Compound, Case, Theory, Remark, Segregation energy from a substitutional site in bulk WSi2 (negative if bound) (most stable site) [eV]
Si occupying W sites at the (211) twin boundary of C11b WSi2, one antisite atom per 0.85 nm², DFT-r2SCAN, not checked against measurements, -2.57